DFT results

At the PET-OMat-S (machine-learned potential) level, the (001) surface of CaAg2Sn (Pmmn) (10.6 Å film) shows a γ_surf of 0.5 J/m². At the GAM level, orthorhombic FeCoPt (Cmcm, orthorhombic) shows a near-Fermi-level density of states (DOS, window half-width ≈ 0.4 eV) of 0.677 states/eV per atom, a DOS spin polarization near E_F of -60.11 % and a largest on-site spin moment of 3.019 μ_B. At the HSE06 hybrid DFT level, neutral antisite Au on the vanadium sublattice in tetragonal VAu (P4/nmm, tetragonal) (32-atom cell) shows a near-Fermi-level density of states (DOS, window half-width ≈ 0.4 eV) of 0.595 states/eV per atom. According to r2SCAN meta-GGA, monoclinic FeAsTe(1 0 0) (P2₁/c, monoclinic) (11.2 Å film) has an electron affinity of 4.8 eV. According to r2SCAN meta-GGA, CaMgCu (P4/nmm) has an average volume per atom of 23 Å3/atom. According to r2SCAN meta-GGA, Fe substituting for Ni (site 4 of 4) in Ni9Sn2Sb (P4/mmm) (1 in 36) has a near-Fermi-level density of states (DOS, window half-width ≈ 0.4 eV) of 0.622 states/eV per atom, a DOS spin polarization near E_F of -3.85 %, a total magnetic moment per cell of 2.15 μ_B and a largest on-site spin moment of 2.781 μ_B. At the N12 level, the (100) surface of Ca3Zn (Pnma) (11.8 Å film) shows a near-Fermi-level density of states (DOS, window half-width ≈ 0.2 eV) of 1.142 states/eV per atom. According to evGW@r2SCAN, a C substitutional on Zn in hexagonal ZnTe (zinc telluride) (P6₄22, hexagonal) (1 in 12) has a calculated max. energy gap near E_F of 1.198 eV and a calculated E_LUMO − E_HOMO of 1.198 eV. Measurements on undoped ZnTe (phase not stated) find a band gap of 2.26 eV (300 K, direct; zincblende and wurtzite not distinguished).